r²SCAN+rVV10 run on C₂₈H₃₀N₄O₁₄S₂ [No. 2] finished: nearest neighbours (H–O) = 0.98 Å, nearest neighbours (H–N) = 1.03 Å, nearest neighbours (C–H) = 1.08 Å, nearest neighbours (C–O) = 1.24 Å, nearest neighbours (C–N) = 1.33 Å, nearest neighbours (C–C) = 1.36 Å
r²SCAN run on BHf₂N [No. 63] finished: nearest neighbours (B–B) = 1.84 Å, nearest neighbours (Hf–N) = 2.18 Å
r²SCAN run on Co₃FeMo₂ [No. 194] finished: nearest neighbours (Co–Co) = 2.32 Å, nearest neighbours (Fe–Co) = 2.36 Å, nearest neighbours (Mo–Co) = 2.68 Å
r²SCAN+rVV10 run on Br₆GePb₂ [No. 162] finished: nearest neighbours (Ge–Br) = 2.83 Å, nearest neighbours (Pb–Br) = 3.03 Å
r²SCAN+rVV10 run on C₉H₁₅BN₈ [No. 2] finished: nearest neighbours (C–H) = 1.08 Å, nearest neighbours (H–B) = 1.21 Å, nearest neighbours (C–N) = 1.32 Å
r²SCAN run on Al₂CuSe₄ [No. 111] finished: nearest neighbours (Al–Se) = 2.40 Å, nearest neighbours (Cu–Se) = 2.42 Å
r²SCAN+rVV10 run on Cs₂Li₂Te₄Ti [No. 21] finished: nearest neighbours (Ti–Te) = 2.61 Å, nearest neighbours (Li–Te) = 2.77 Å, nearest neighbours (Cs–Te) = 3.89 Å
r²SCAN run on Al₆LaMn₆ [No. 44] finished: nearest neighbours (Mn–Mn) = 2.55 Å, nearest neighbours (Mn–Al) = 2.61 Å, nearest neighbours (Al–Al) = 2.67 Å, nearest neighbours (La–Al) = 3.11 Å